Crystal & System & Theory & Remark & Surface stress along the cell's 5.04 Å edge (positive if tensile) [N/m] & Surface stress perpendicular to the cell's 5.04 Å edge (positive if tensile) [N/m] & Magnitude of the shear surface stress along the cell's 5.04 Å edge [N/m] \\
\hline
a free-standing (100) film of 7 cation layers cut from antipolar orthorhombic (Pbca) HfO2 & indexed on a 10.0 × 5.2 × 5.0 Å cell, bare & r2SCAN+rVV10 & not checked against measurements & 0.50 & 2.94 & 4.02 \\